LiB in P63/mmc, on the lattice of IrB
functional: PBEsol+SOC
DOS within ~0.2 eV of E_F: 0.422 states/eV per atom
⟨v_F⟩: 5.715 10⁵ m/s

NiGaAs in F-43m
functional: HSE06 hybrid DFT
DOS within ~0.2 eV of E_F: 0.248 states/eV per atom
⟨v_F⟩: 8.196 10⁵ m/s

Ba2CuO3 in Immm, uniaxial strain ∥ [001]: +0.5%
functional: HSE06 hybrid DFT
DOS within ~0.2 eV of E_F: 0.089 states/eV per atom
ΔE vs. the undeformed cell: 0.164 meV atom⁻¹
uniaxial normal stress (compression negative): 0.556 GPa

NbCdI4 in C2/m
functional: rVV10
DOS within ~0.2 eV of E_F: 0.743 states/eV per atom

Ca2Au in Cmce, -1% uniaxial strain along [100]
functional: r2SCAN meta-GGA
DOS within ~0.2 eV of E_F: 0.746 states/eV per atom

NbWSSe3 in P3m1, at 4 GPa
functional: rev-vdW-DF2
DOS within ~0.2 eV of E_F: 0.465 states/eV per atom

YHfNi in P4/nmm
functional: r2SCAN-L
DOS within ~0.2 eV of E_F: 0.996 states/eV per atom

WTiSi3C5 in P3m1, -2.4% strain along [11-20], no Poisson relaxation
functional: HISS
remark: doubtful: the cells may differ in a second way, such as a distortion that only some of them made, so their differences needn't come from the stated change
DOS within ~0.2 eV of E_F: 0.128 states/eV per atom
ΔE vs. the undeformed cell: 4.808 meV atom⁻¹
uniaxial normal stress (compression negative): -9.398 GPa